DFT results

r2SCAN predicts that PtAl2 in Fm-3m (fluorite-type structure, in uniaxial strain normal to (110), lateral lattice held) has a minimum phonon frequency over q-points commensurate with a small supercell at a tensile strain of 12% (excluding acoustic modes at Γ, imaginary given as negative) of 1.30 THz and a minimum phonon frequency over q-points commensurate with a small supercell at a tensile strain of 15% (excluding acoustic modes at Γ, imaginary given as negative) of 0.85 THz.